Simulation summary

Ga4PAs3 (P-4m2), Te at the P position (Te_P), substituted fraction x = 1/4 by BEEF-vdW (remark: doubtful: it includes the strain energy of another functional's geometry) -> energy of substitution 0.9 eV
Sr3Ag2Zn2P4 (P-3m1), Te at the P position (Te_P) (3-fold site), substituted fraction x = 1/12 by HSE06 -> energy of substitution 0.5 eV
ScGe2TaO8 (I-4m2), Cl at the O position (Cl_O) (site 1 of 2), substituted fraction x = 1/32 by HSE06 -> energy of substitution 4.7 eV
In3GaBi4 (P-43m), Si at the Ga position (Si_Ga), substituted fraction x = 1/4 by HSE06 -> energy of substitution 1.1 eV
Ca3MgO4 (Pmmm), Zn at the Mg position (Zn_Mg), substituted fraction x = 1/4 by LDA (remark: doubtful: it includes the strain energy of another functional's geometry) -> energy of substitution 2.6 eV
L12 Ni3Sn (Pm-3m), Ag at the Ni position (Ag_Ni), substituted fraction x = 1/24 by r²SCAN -> energy of substitution 0.9 eV
Ba4SiCl4 (C2/m), La at the Ba position (La_Ba) (next to 4 Cl and 2 Si), substituted fraction x = 1/12 by PBEsol+D3 (remark: doubtful: it includes the strain energy of another functional's geometry) -> energy of substitution 0.3 eV
In4Ga3As3Sb4 (P1), Cd at the In position (Cd_In) (site 1 of 4), substituted fraction x = 1/8 by HSE06 (remark: doubtful: it includes the strain energy of another functional's geometry) -> energy of substitution 0.7 eV